Computed values

Al3BAs4 in Pmm2 | SCAN | volume 20.3 Å^3/atom